Computed values

Compound; System; Functional; Remark; Result
amorphous Ga₂O₃; O atom (bonded to 3 Ga at 1.85 to 1.93 Å) (the higher in coupling of 2 such), non-defective cell, melt-quench realization 3; LAK on r²SCAN geometries; "such values missed their lab check; a learned potential made the glass"; quadrupole coupling C_Q of ¹⁷O 5.47 MHz
amorphous InGaZnO₄; "O atom (bonded to 2 Ga and 1 Zn; 3.55 Å from the defect) at an O vacancy holding one H (charge +1; as H on metal; the missing O was bonded to 1 Ga and 2 Zn; nearest metals Zn at 1.9 Å, Zn at 2.1 Å, Ga at 2.1 Å, Zn at 2.8 Å and In at 3.3 Å)"; LAK on r²SCAN geometries; "such values missed their lab check; a learned potential made the glass; includes a lasting rearrangement of the glass"; quadrupole coupling C_Q of ¹⁷O 2.53 MHz
amorphous In-Ga-Zn-O (In:Ga:Zn = 1:1:4); O atom (bonded to 1 Ga and 2 Zn at 1.82 to 1.94 Å), non-defective cell, melt-quench realization 4; r²SCAN with semicore states; "such values missed their lab check; a learned potential made the glass"; quadrupole coupling C_Q of ¹⁷O 5.48 MHz
amorphous In-Ga-Zn-O (In:Ga:Zn = 1:3:2); "O atom (bonded to 3 In and 1 Zn; 3.94 Å from the defect) at interstitial H (charge -1; as a hydroxyl; nearest metals Zn at 2.4 Å, Zn at 2.5 Å, Zn at 2.8 Å, In at 2.9 Å and Ga at 2.9 Å)"; LAK on r²SCAN geometries; "such values missed their lab check; a learned potential made the glass; metals trap two of the electrons, and in HSE06 such forms are almost never as stable as charge +1"; quadrupole coupling C_Q of ¹⁷O 2.82 MHz
amorphous In-Ga-Zn-O (In:Ga:Zn = 3:1:2); O atom (bonded to 1 In and 2 Ga at 1.84 to 2.18 Å), non-defective cell, melt-quench realization 3; LAK on r²SCAN geometries; "such values missed their lab check; a learned potential made the glass"; quadrupole coupling C_Q of ¹⁷O 4.69 MHz
amorphous In-Ga-Zn-O (In:Ga:Zn = 1:1:2); O atom (bonded to 1 In, 1 Ga and 1 Zn at 1.82 to 2.04 Å), non-defective cell, melt-quench realization 5; r²SCAN; "such values missed their lab check; a learned potential made the glass"; "quadrupole coupling C_Q of ¹⁷O 5.34 MHz; field-gradient asymmetry η 0.57"
amorphous InGaO_x (In/Ga = 3/1); "O atom (bonded to 3 In and 1 Ga; 2.70 Å from the defect) at an O vacancy holding one H (charge -1; as H on metal; the missing O was bonded to 4 In; nearest metals Ga at 1.6 Å, In at 2.2 Å, In at 2.3 Å, In at 2.6 Å and In at 3.7 Å)"; HSE06 on r²SCAN geometries; "such values missed their lab check; a learned potential made the glass; it may ionize in a larger cell; metals trap two of the electrons, and in HSE06 such forms are almost never as stable as charge +1"; quadrupole coupling C_Q of ¹⁷O 3.69 MHz
amorphous In2O3; O atom (bonded to 3 In at 2.04 to 2.09 Å), defect-free, quenched sample 1; r²SCAN with semicore states; "such values missed their lab check; a learned potential made the glass"; quadrupole coupling C_Q of ¹⁷O 3.67 MHz
amorphous In-Ga-Zn-O (In:Ga:Zn = 1:4:1); "O atom (bonded to 3 Ga; 2.66 Å from the defect) at interstitial H (charge -1; as H on metal; nearest metals Ga at 1.6 Å, Ga at 2.2 Å, Ga at 3.2 Å, Ga at 3.3 Å and In at 3.4 Å)"; LAK on r²SCAN geometries; "such values missed their lab check; a learned potential made the glass; usually not the lowest form at this charge; includes a lasting rearrangement of the glass"; quadrupole coupling C_Q of ¹⁷O -4.26 MHz
amorphous InZnO_x (In/Zn = 1/1); "O atom (bonded to 1 In and 3 Zn; 3.43 Å from the defect) at interstitial H (charge -1; as a hydroxyl; nearest metals Zn at 2.5 Å, Zn at 2.6 Å, Zn at 2.7 Å, In at 2.8 Å and Zn at 3.0 Å)"; LAK on r²SCAN geometries; "such values missed their lab check; a learned potential made the glass; it may ionize in a larger cell; metals trap two of the electrons, and in HSE06 such forms are almost never as stable as charge +1; includes a lasting rearrangement of the glass"; quadrupole coupling C_Q of ¹⁷O -0.91 MHz
amorphous In-Ga-Zn oxide (In:Ga:Zn = 2:2:1); "O atom (bonded to 2 In and 2 Ga; to 2 In and 1 Ga without the defect; 3.34 Å from the defect) at interstitial H (charge -1; as a hydroxyl; nearest metals Ga at 2.7 Å, In at 2.7 Å, In at 2.8 Å, In at 2.9 Å and In at 3.1 Å)"; r²SCAN; "such values missed their lab check; a learned potential made the glass; metals trap two of the electrons, and in HSE06 such forms are almost never as stable as charge +1"; "quadrupole coupling C_Q of ¹⁷O 3.53 MHz; field-gradient asymmetry η 0.41"
amorphous In-Ga-Zn oxide (In:Ga:Zn = 4:1:1); "O atom (of a hydroxyl; neighbours Zn at 1.99 Å (which has 5 O), Ga at 2.07 Å (5 O), In at 2.24 Å (6 O); H at 1.025 Å; 1.03 Å from the defect) at interstitial H (charge +1; as a hydroxyl; nearest metals Zn at 2.3 Å, In at 2.6 Å, Ga at 2.7 Å, In at 2.7 Å and In at 2.9 Å)"; HSE06 on r²SCAN geometries; "such values missed their lab check; a learned potential made the glass; includes a lasting rearrangement of the glass"; "quadrupole coupling C_Q of ¹⁷O -2.89 MHz; field-gradient asymmetry η 0.73"
amorphous InGaO_x (In/Ga = 1/2); "O atom (neighbours Ga at 1.81 Å (which has 4 O), Ga at 1.89 Å (6 O), In at 2.03 Å (5 O); 2.52 Å from the defect) at an O vacancy (charge 0; the missing O was bonded to 2 In and 2 Ga; nearest metals Ga at 1.8 Å, In at 1.8 Å, Ga at 2.2 Å, In at 2.8 Å and Ga at 3.5 Å)"; HSE06 on r²SCAN geometries; "such values missed their lab check; a learned potential made the glass; includes a lasting rearrangement of the glass"; "quadrupole coupling C_Q of ¹⁷O 5.52 MHz; field-gradient asymmetry η 0.11"
amorphous In-Ga-Zn-O (In:Ga:Zn = 1:2:1); O atom (bonded to 2 In, 1 Ga and 1 Zn at 1.93 to 2.27 Å), non-defective cell, melt-quench realization 2; LAK on r²SCAN geometries; "such values missed their lab check; a learned potential made the glass"; quadrupole coupling C_Q of ¹⁷O -1.85 MHz
amorphous InGaO_x (In/Ga = 1/5); "O atom (bonded to 3 Ga; 2.74 Å from the defect) at an O vacancy holding one H (charge -1; as H on metal; the missing O was bonded to 1 In and 2 Ga; nearest metals Ga at 1.9 Å, In at 2.0 Å, Ga at 2.4 Å, Ga at 3.4 Å and Ga at 3.6 Å)"; HSE06 on r²SCAN geometries; "such values missed their lab check; a learned potential made the glass; metals trap two of the electrons, and in HSE06 such forms are almost never as stable as charge +1"; quadrupole coupling C_Q of ¹⁷O 6.55 MHz
amorphous In-Zn oxide (In:Zn = 1:5); "O atom (bonded to 4 Zn; 2.22 Å from the defect) at an O vacancy holding one H (charge +1; as H on metal; the missing O was bonded to 4 Zn; nearest metals Zn at 1.9 Å, Zn at 2.0 Å, Zn at 2.0 Å, Zn at 2.8 Å and Zn at 3.1 Å)"; r²SCAN; "such values missed their lab check; a learned potential made the glass"; "quadrupole coupling C_Q of ¹⁷O -2.16 MHz; field-gradient asymmetry η 0.69"